{"formula": "rubidium germanium iodide", "sg": "P21/m", "xc": "PBEsol", "me* [m0]": 0.49}
{"formula": "AlMo2Ti", "sg": "Fm-3m", "xc": "LDA", "remark": "doubtful: the cell is unstable against strain in DFT", "C11 [GPa]": 166.2, "C12 [GPa]": 211.2, "C44 [GPa]": 44.80}
{"formula": "lithium tellurite", "sg": "Cc", "case": "-1% biaxial strain in the (100) plane", "xc": "LDA", "longest O–neighbour distance in the first coordination sphere [Å]": 2.152, "out-of-plane strain normal to (100) [%]": 1.093}
{"formula": "ordered Zr0.25Ti0.75O2", "sg": "P2", "xc": "r²SCAN", "a-axis lattice constant [Å]": 4.669, "unit-cell edge length b [Å]": 5.563, "unit-cell edge length c [Å]": 4.978, "crystal density [g/cm³]": 4.662, "average nearest-neighbour interatomic distance [Å]": 1.890, "β angle of the conventional unit cell [degrees]": 91.22}